First-principles data

## monoclinic HfO2 (P21/c), W on Hf's site next to interstitial H, net spin 1 μB at charge +2 and 2 μB at charge +1, in a metastable form at charge +1
HISS results
remark: the pair isn't bound at some charges; such values missed their lab check
vertical emission energy for radiative capture of an electron by the defect in charge state +2: 1.80 eV
vertical photoionisation energy for electron release from charge state +1: 3.92 eV

## 4H-silicon carbide (No. 186), interstitial oxygen next to silicon on the carbon site, at a hexagonal (h) C lattice site, total spin moment 1 μB in the -1 charge state and 0 μB in the -2 charge state
HISS results
remark: one charge is never the lowest (negative U); such values missed their lab check
vertical emission energy for radiative capture of an electron by the defect in charge state -1: 0.16 eV
vertical photoionisation energy for electron release from charge state -2: 1.92 eV
photon energy of vertical emission on hole capture at charge -2, if radiative: 1.76 eV
vertical excitation energy from the VBM to the defect level, initial charge state -1: 3.52 eV